Calculated properties

PBE0-D3(BJ)//ωB97X-D3(BJ) predicts that the gas-phase DI channel e⁻ + TaOF2 → 2e⁻ + TaF2⁺ + O (remark: not checked against measurements) has a thermochemical threshold at 0 K of 15.90 eV.
ωB97M-V//PBE0-D3(BJ) predicts that the gas-phase reaction SiCl(OH)3 → Si(OH)3 + Cl has a BDE at 298 K of 503.0 kJ mol⁻¹, a ΔG (298 K, 1 bar) of 461 kJ mol⁻¹, a ΔG (500 K, 1 bar) of 432 kJ mol⁻¹ and a ΔG (700 K, 1 bar) of 404 kJ mol⁻¹.
DFT (PBEsol) predicts that Cu at the Σ5 (001) twist grain boundary in fcc Ir (0.74 nm² per solute atom) (remark: only its sign in r2SCAN was checked against measurements) has a Rice-Wang ΔW_sep per solute, no solute migration to a better surface site after cleavage (< 0 embrittling) of -0.46 eV.
r²SCAN+rVV10 with HSE06 band edges predicts that an interstitial Ti atom (Ti_i) in tellurantimony (Sb2Te3) (remark: a lower state may be missing; a charge may not be stable; a further charge may be stable; this method missed its lab check) has a q_max (stable charge states) of 3 e.